Simulation summary

amorphous InGaZnO$_{4}$ (a-InGaZnO$_{4}$), Ga atom (bonded to 4 O; 3.86 Å from the defect) at interstitial H (charge -1; as H on metal; nearest metals Zn at 1.7 Å, In at 1.8 Å, Ga at 2.9 Å, Zn at 3.0 Å and In at 3.2 Å)
functional: r²SCAN
remark: not checked against measurements; a learned potential made the glass; usually not the lowest form at this charge; includes a lasting rearrangement of the glass; without the cell's charged background, about 0.2 eV higher per unit of positive charge; with the core hole its sign may differ
initial-state Ga 1s binding-energy shift (relative to its element's mean in the defect-free film): -0.05 eV
initial-state Ga 1s binding-energy shift (relative to the same atom without the defect): -0.04 eV